Computed values

crystal & symmetry & method & calculated band gap [eV] \\
\hline
Sc2 Sn1 Zr1 & P4/mmm & DFT (r2SCAN) & 0.00 \\
Br2 Cl4 Pu1 Tl2 & C2/m & hybrid DFT (HSE06) & 2.15 \\
CuSO4·3H2O & Cc & DFT (r2SCAN) & 1.53 \\
MnAlF5 & C2/c & hybrid DFT (HSE06) & 6.17 \\
YbMo2Al4 & I4/mmm & DFT (r2SCAN) & 0.00 \\
Ta2SeS3 & P-6m2 & hybrid DFT (HSE06) & 0.00 \\
Cr2 Pt9 Rh1 & P4/mmm & DFT (r2SCAN) & 0.00 \\
Ag2 F6 Sn1 & P21/c & hybrid DFT (HSE06) & 3.54 \\
Pd1 Rh1 Sn1 Y1 & F-43m & hybrid DFT (HSE06) & 0.00 \\
Li3PaZr2S6 & C2/m & DFT (r2SCAN) & 0.00 \\
Rh1 Ru1 Sc1 Ti1 & P4mm & DFT (r2SCAN) & 0.00 \\
N9 Sr3 U4 & R3 & hybrid DFT (HSE06) & 1.12 \\
C16H38I2N4O2 & P-1 & hybrid DFT (HSE06) & 4.81 \\
Ag3 Au1 S2 & I4132 & hybrid DFT (HSE06) & 1.14 \\
Ir6 Nb1 W1 & P-6m2 & DFT (r2SCAN) & 0.00 \\
B3 W2 & Imm2 & DFT (r2SCAN) & 0.00 \\
Cd1 Hg2 Mn1 O6 & P-1 & r2SCAN+U & 0.42 \\
C12H12Br2CdN2 & C2/c & hybrid DFT (HSE06) & 3.74 \\
gallium orthoarsenate (GaAsO4) & Cmcm & hybrid DFT (HSE06) & 4.01 \\
Br3 Fe1 Rb1 & P-1 & hybrid DFT (HSE06) & 3.90 \\
Br8 Mn2 Tl3 & C2/m & hybrid DFT (HSE06) & 0.00 \\
Ru2GeSb & Pmc21 & hybrid DFT (HSE06) & 0.00 \\
Br2 Nb1 Se2 & C2/m & GW (G₀W₀@r2SCAN) & 2.02 \\
Ba2 Bi1 Ca1 O6 & R-3 & hybrid DFT (HSE06) & 0.00 \\